DFT results

Formula & Space group & Functional & Result \\
\hline
CaPbTi2O6 & Amm2 & HSE06 & atomic volume 12.9 Å3/atom \\
ε-Ag$_{2}$V$_{4}$O$_{11}$ & C2/m & Boltzmann equation in r2SCAN & off-diagonal fraction κ$_{OD}$/κ$_{L}$ at 300 K (BTE, r2SCAN) 32.84 %; maximum-to-minimum directional phonon thermal conductivity ratio at 300 K from the r²SCAN functional 2.93; lowest directional κ$_{L}$ at 300 K (r2SCAN) 1.07 W/mK; mean relative phonon linewidth at 300 K (r2SCAN) 6.2 %; lattice thermal conductivity (κ$_{xx}$ + κ$_{yy}$ + κ$_{zz}$)/3 at 300 K (r2SCAN, BTE) 1.88 W/mK \\
TiZnAl$_{2}$ & P4/mmm & r²SCAN & electrical resistivity of a square nanowire 8 nm wide at 300 K (r2SCAN, with any SOC correction) 22.6 μΩ·cm; electron Drude lifetime τ$_{D}$ at T = 300 K from r2SCAN, with spin–orbit correction if any 27.5 fs; electrical resistivity due to phonon scattering at 77 K in the Ziman approximation, using r2SCAN with any correction for spin-orbit interaction 0.52 μΩ·cm; plasma frequency ω$_{p}$ (r²SCAN, with any spin-orbit correction) 5.15 eV; phonon-limited TCR at 300 K (r2SCAN, including any SOC correction) 0.410 % per K; ρ$_{max}$/ρ$_{min}$ over directions (r2SCAN, SOC-corrected where applicable) 1.20 \\
Ca$_{2}$ZnAsN & P2$_{1}$/m & the Bethe-Salpeter equation for an X-ray absorption spectrum (on r2SCAN's bands) & BSE absorption cross-section at the first N K-edge peak 1.93 Mb \\